{"compound": "gallium monoxide (GaO)", "space_group": "Immm", "system": "(100) face, 9.8 Å thick film", "method": "r²SCAN", "surface formation energy [J m-2]": 1.12}
{"compound": "CI2Y2", "space_group": "R-3m", "system": "2D sheet, 1 ML", "method": "r2SCAN+D3(BJ)", "electron effective mass m* [m0]": 0.35}
{"compound": "copper aluminium diselenide (CuAlSe2)", "space_group": "P42/m", "system": "neutral Se vacancy (VSe), 32-atom host supercell, chemical potentials taken from the elemental phases", "method": "r²SCAN", "energy of formation [eV]": 2.58}
{"compound": "Hf2SSe5Ta", "space_group": "Cm", "system": "2D sheet, 1 ML", "method": "BEEF-vdW", "remark": "doubtful: it includes the strain energy of another functional's geometry", "enthalpy of formation [eV/atom]": -1.10}